Calculated properties

bare (0001) face of ruthenium, reaction [I]* + Hf(NMe2)4 → NMe2* + [I]Hf(NMe2)3 (Hf(NMe2)4 = tetrakis(dimethylamido)hafnium) at a full inhibitor layer of iodoethane (bound by EtI → C2H4* + I* + ½ H2; 2.5 per nm²), 1.57 nm² cell
functional: optB88-vdW//r2SCAN+rVV10
remark: not checked against measurements; from a constrained structure, not a true saddle; the products lie above the transition state
apparent activation energy relative to the separated reactants: 0.76 eV

α-cristobalite SiO2(101) terminated by 4.9 non-geminal single silanol groups per nm², reaction O-Hf(C5H5)(NMe2)2* + H → O-Hf(C5H5)(NMe2)* + HNMe2 (ligand's removal by a hydrogen atom; following O-H* + HfCp(NMe2)3 → O-Hf(C5H5)(NMe2)2* + HNMe2; the grafted Hf is bonded to one O of the surface), 1.63 nm² cell
functional: HSE06-D3(BJ)//r2SCAN+rVV10
remark: not checked against measurements
TS energy vs. separated reactants: -0.25 eV

bare (110) face of tungsten, reaction [S]* + HfCl4 → Cl* + [S]HfCl3* at a full inhibitor layer of benzenethiol (bound by PhSH → C6H5* + S* + ½ H2; 2.0 per nm²), 1.48 nm² cell
functional: optB88-vdW//r2SCAN+rVV10
remark: not checked against measurements
apparent activation energy relative to the separated reactants: -0.99 eV
activation barrier from the adsorbed state: 0.24 eV
E(adsorbed products) − E(separated reactants): -1.02 eV
reaction energy from the separated reactants to the separated products: 3.49 eV

hydroxylated monoclinic HfO2(-111) surface with terminal and bridging OH densities of 2.3 and 2.3 nm⁻², respectively, reaction Mo(CO)6 → Mo(CO)5* + CO (neutral ligand's displacement), 1.31 nm² cell
functional: HSE06-D3(BJ)//r2SCAN+rVV10
remark: not checked against measurements; the barrier may be largely the molecule's release from another site
TS energy vs. separated reactants: 0.20 eV
reverse activation barrier measured from the adsorbed final state: 0.77 eV

amorphous Si3N4 film surface with NH2 and NH site densities of 4.3 and 4.3 nm⁻², respectively, reaction N-H* + BCl3 → N-BCl2* + HCl, 1.16 nm² cell
functional: optB88-vdW//r2SCAN+rVV10
remark: r2SCAN+rVV10 missed its lab check on barriers; its edge-sharing tetrahedra may be unusually reactive; one patch of a glass that a learned potential made; the slab has a lower form
apparent activation energy relative to the separated reactants: -1.25 eV

amorphous Al2O3 surface bearing 7.2 OH groups per nm², reaction O-H* + HfCl4 → O-HfCl3* + HCl at a full inhibitor layer of butylphosphonic acid (bound by BuPO3H2 + OH* → PC4H10O3* + H2O; 5.4 per nm²), less one molecule per cell,, 1.11 nm² cell
functional: rev-vdW-DF2//r2SCAN+rVV10
remark: not checked against measurements; from a constrained structure, not a true saddle; one patch of a glass that a learned potential made; the products lie above the transition state; the reference layer relaxed to a lower form; the slab has a lower form; the top may be a constrained point on the way into the layer
apparent activation energy relative to the separated reactants: -0.30 eV
ΔE_TS, inhibited minus uninhibited surface, each at its best site: 1.02 eV

bare (111) face of copper, reaction [C6H13S]* + Ru(EtCp)2 → EtCp* + [C6H13S]Ru(EtCp) (Ru(EtCp)2 = bis(ethylcyclopentadienyl)ruthenium) at a full inhibitor layer of hexanethiol (bound by HexSH → C6H13S* + ½ H2; 6.1 per nm²), less one molecule per cell,, 1.48 nm² cell
functional: optB88-vdW//r2SCAN+rVV10
remark: not checked against measurements; a lower path may exist; an inhibitor lifts off the surface, over an unknown barrier; from a constrained structure, not a true saddle
apparent activation energy relative to the separated reactants: 5.54 eV
activation barrier from the adsorbed state: 6.40 eV

pristine TiN(100), reaction Mo(NtBu)2(NMe2)2 → Mo(NtBu)2(NMe2)* + NMe2* (Mo(NtBu)2(NMe2)2 = bis(tert-butylimido)bis(dimethylamido)molybdenum) at a full inhibitor layer of bis(dimethylamino)dimethylsilane (bound by SiMe2(NMe2)2 → SiC4H12N* + C2H6N*; 1.1 per nm²), 1.78 nm² cell
functional: r2SCAN+rVV10
remark: not checked against measurements
apparent activation energy relative to the separated reactants: 0.56 eV
activation barrier from the adsorbed state: 1.46 eV
ΔE_TS, inhibited minus uninhibited surface, each at its best site: 3.58 eV